With r2SCAN, we obtain for interstitial Cl in VN (space group P-6m2) (most stable site, Cl takes a site of N and pushes that atom out, Cl next to 6 V and 9 N, host N displaced off the lattice sites) a minimum Cl-V distance of 2.20 Å, a minimum Cl-N distance of 2.68 Å and a distance from Cl to the nearest ideal N lattice site (vacant) of 0.03 Å.